First-principles data

formula; system; theory; remark; result
surface reaction HI(ads) + Cl(ads) → HCl(ads) + I(ads) on Mo(110) bearing 8.9 preadsorbed Cl per nm²; periodic surface cell of 1.12 square nanometres; optB88-vdW//rev-vdW-DF2; the same calculation in rev-vdW-DF2 missed its lab check on clean surfaces' barriers; activation energy relative to the separately adsorbed reactants 0.75 eV
the reaction acac* + HCOOH* → Hacac* + HCOO* on Ni(111); Hacac: acetylacetone (enol), acac: acetylacetonate; rev-vdW-DF2; this method missed its lab check; activation energy relative to the separately adsorbed reactants 0.03 eV
SiCH3* + H* → CH4* + Si* on Cu(111); -; optB88-vdW//rev-vdW-DF2; "the same calculation in rev-vdW-DF2 missed its lab check; only an estimate, as no saddle converged"; activation energy relative to the separately adsorbed reactants 2.04 eV
elementary step CH2CH* + O* → CH2C* + OH* on W(110); -; RPBE//rev-vdW-DF2; -; activation energy relative to the separately adsorbed reactants 1.67 eV
the reaction CH3C(C)CCH3* + O* → CH3C(C)CCH2* + OH* on Ru(0001); -; optB88-vdW//rev-vdW-DF2; the same calculation in rev-vdW-DF2 missed its lab check; activation energy relative to the separately adsorbed reactants 1.42 eV
the reaction Rh(cod)* + O* → Rh(cyclo[CH2CH2CHCHCH2CHCHCH])* + OH* on Rh(211); cod: 1,5-cyclooctadiene; rev-vdW-DF2; this method missed its lab check; activation energy relative to the separately adsorbed reactants 1.10 eV
surface reaction AlCl3* + CuCl* ⟶ AlCl4* + Cu* on the Al-terminated (001) slab of θ-phase CuAl2; -; optB88-vdW//rev-vdW-DF2; "the same calculation in rev-vdW-DF2 missed its lab check; the surface itself rearranges"; activation energy relative to the separately adsorbed reactants 0.54 eV
NH2* + O* → NH* + OH* on CoSi(100) (Co/Si termination); -; rev-vdW-DF2; this method missed its lab check; activation energy relative to the separately adsorbed reactants 1.13 eV
elementary step CH3NC(CH3)(O)NCH3* + O* → CH3NC(CH3)(O)NCH2* + OH* on Co(0001); -; RPBE//rev-vdW-DF2; -; activation energy relative to the separately adsorbed reactants 1.38 eV
reaction Hf(Cp)* + H* → Hf* + CpH* on Si-terminated HfSi(210) (axes b < c < a); -; optB88-vdW//rev-vdW-DF2; "the same calculation in rev-vdW-DF2 missed its lab check; only an estimate, as no saddle converged"; activation energy relative to the separately adsorbed reactants 2.82 eV
elementary step Ti(N(CH3)2)2Cl2* + AlH(CH3)2* → Ti(N(CH3)2)2Cl* + AlH(CH3)2Cl* over the Al-terminated (110) surface of Al3Ti; -; r²SCAN+rVV10//rev-vdW-DF2; "the same calculation in rev-vdW-DF2 missed its lab check; may include the slab's own magnetism; the program warned about an electronic state"; activation energy relative to the separately adsorbed reactants 0.64 eV
elementary step CCHCH2CCCH2CHC* + O* → CCHCH2CCCHCHC* + OH* on Ir(211); -; r²SCAN+rVV10//rev-vdW-DF2; the same calculation in rev-vdW-DF2 missed its lab check; activation energy relative to the separately adsorbed reactants 1.19 eV
the reaction MoO2Cl2* + Si* → MoO2Cl* + SiCl* on Mo/Si-terminated tetragonal MoSi2(110); -; r²SCAN+rVV10//rev-vdW-DF2; the same calculation in rev-vdW-DF2 missed its lab check; activation energy relative to the separately adsorbed reactants 1.09 eV
reaction NH* + O* → OH* + N* on Si-terminated CoSi2(111) precovered with 16.1 Si per nm²; periodic surface cell of 1.12 square nanometres; optB88-vdW//rev-vdW-DF2; the same calculation in rev-vdW-DF2 missed its lab check on clean surfaces' barriers; "activation energy relative to the separately adsorbed reactants 0.54 eV; change in transition-state energy from the clean surface, with both energies relative to the gas 0.08 eV"
the reaction RhCl(PF3)2* + AlCl3* → Rh(PF3)2* + AlCl4* on Al/Rh-terminated RhAl(110); -; optB88-vdW//rev-vdW-DF2; "the same calculation in rev-vdW-DF2 missed its lab check; only an estimate, as no saddle converged; further bonds break past the saddle"; activation energy relative to the separately adsorbed reactants 0.78 eV